First-principles data

crystal & symmetry & system & theory & remark & smallest-magnitude principal value of the ³¹P hyperfine tensor [MHz] & middle principal phosphorus-31 HFC value by magnitude [MHz] & largest-magnitude eigenvalue of A(³¹P) [MHz] \\
\hline
zinc-blende GaP & F-43m & Si on Ga's site next to a vacancy of Ga, charge -1, spin 1/2, about C1 symmetry, nucleus: P with 3 Ga at 2.35 Å, with the most spin & HSE06 & the isotropic part lacks core polarization & 286 & 287 & 914 \\